DFT results

tetragonal PbSn₂SSe₂ (space group I4/mmm); hybrid DFT (HSE06); calculated E_LUMO − E_HOMO 0.050 eV
B1 indium nitride; TM; calculated E_LUMO − E_HOMO 0.055 eV
TlSe-type In₀.₅Ga₀.₅Te, Hf substitutional on In, 1 of 8 replaced; hybrid DFT (HSE06); calculated E_LUMO − E_HOMO 0.000 eV
orthorhombic Ga₃AlP₂Sb₂ (space group Cmm2), neutral vacant Al site, calculated in a cell of 32 atoms; mBEEF; calculated E_LUMO − E_HOMO 0.000 eV